Computed values

Sc2In3N5 (Imm2) was studied in PET-OMat-S (machine-learned potential), where its shear modulus (VRH average) equals 49.12 GPa, its isotropic Young's modulus in the Voigt–Reuss–Hill (VRH) scheme equals 130.4 GPa, its Poisson's ratio (Voigt–Reuss–Hill average) equals 0.327, its polycrystalline longitudinal elastic wave velocity vl equals 5.949 km s⁻¹, its shear sound speed (polycrystalline) equals 3.015 km s⁻¹ and its Debye temperature from elastic wave velocities equals 403.6 K.

O5Sc2Si (#36) was studied in DFT-HSE06, where its calculated direct band gap equals 5.974 eV.

Within DFT-PBEsol, CsF6GeLi (#149) (+3% biaxial strain in the (0001) plane) is found to have a lowest zone-center optical phonon frequency (negative if imaginary) of 44.71 cm^-1.

Co4FeGa3 (#123) was studied in DFT-HSE06, where its net spin moment equals 1.0 μ_B/atom.

Within r²SCAN+D3(BJ), TlIn3H4O4 (P1) (remark: without LO-TO splitting) is found to have a maximum zone-center phonon frequency (no LO-TO splitting) of 4309 cm^-1.

HfCuGa (P-6m2) was studied in SevenNet-l3i5 (machine-learned potential), where its C44 equals 43.01 GPa, its Poisson's ratio (Voigt–Reuss–Hill average) equals 0.375, its polycrystalline longitudinal elastic wave velocity vl equals 4.122 km s⁻¹, its shear sound speed (polycrystalline) equals 1.841 km s⁻¹ and its Debye temperature from elastic wave velocities equals 243.4 K.

Within HSE12, Ge3RhSr (#107) (at 5 GPa) is found to have a volume of 19 Å³ per atom.

Within PBEsol+DMFT, AlCr3 (#225) (on the lattice of Co3Al) is found to have a max. long-lived d moment (PM state) of 0.634 μB, a max. instantaneous d moment of 2.111 μB and a quasiparticle mass enhancement factor m*/mb of 1.583.

CuPtRh2 (#119) was studied in TM, where its calculated bandgap equals 0.0 eV.

CaHgI2 (#166) (+4.5% biaxial strain in the (11-20) plane) was studied in DFT-r2SCAN, where its energy relative to the unstrained structure equals 8.135 meV/atom and its mean biaxial stress (tension positive) equals 0.607 GPa.

Within WC, wurtzite ZnS (P63mc) (+1.5% shear strain between [0001] and [11-20]) is found to have an energy relative to the unstrained structure of 0.335 meV/atom and a σ_shear of 0.371 GPa.

ordered GaTe0.5Se0.5 (#187) (+2.4% uniaxial strain along [11-20]) was studied in rVV10, where its volume equals 29 Å³ per atom.

Within PBEsol+DMFT, GeSi5Ta2V (#5) is found to have a max. long-lived d moment (PM state) of 0.218 μB, a max. instantaneous d moment of 1.856 μB and a quasiparticle mass enhancement factor m*/mb of 1.105.

Within DFT-r2SCAN, Cd4AsP7 (P2) is found to have a reciprocal of the direction-averaged inverse hole effective mass of 0.590 m_0, a shear modulus (VRH average) of 27.85 GPa, an isotropic Young's modulus in the Voigt–Reuss–Hill (VRH) scheme of 70.92 GPa, an ω_max(Γ) of the simulation cell of 444.3 cm^-1, an enthalpy of mixing ΔH_mix from the I4122 end members CdAs2 and CdP2 of 6.962 meV/atom and a Poisson's ratio (Voigt–Reuss–Hill average) of 0.273.

K2BaMo2O8 (R-3m) was studied in DFT-PBEsol, where its B0 equals 37 GPa.

Within DFT-r2SCAN, V2TiSiC4 (P3m1) (+0.75% uniaxial strain along [0001]) is found to have an a of 3.171 Å, a lattice constant c of 10.61 Å, a D_calc of 4.058 g/cm^3, an avg. NN distance rNN of 1.914 Å, a shortest V nearest-neighbour distance of 1.854 Å and a distance from V to its farthest first-shell neighbor of 2.045 Å.